When Sc at the Os position (ScOs) in OsAl (Pm-3m) is calculated with DFT (r2SCAN), the q_Bader(Sc) is 1.42 e, the Sc magnetic moment is 0 μ_B, the relaxation volume is 8.0 Å³, the minimum Sc-Al distance is 2.74 Å and the minimum Sc-Os distance is 2.94 Å.